Computed values

| compound | system | method | remark | segregation energy relative to a substitutional site in bulk Mo (negative = favorable segregation) [eV] |
|---|---|---|---|---|
| Ru at the Σ11 (113)[1-10] symmetric tilt grain boundary in bcc Mo | substituting on the most compressed Mo site, one solute atom per 0.99 nm² | r2SCAN meta-GGA | this method missed its lab check | -1.11 |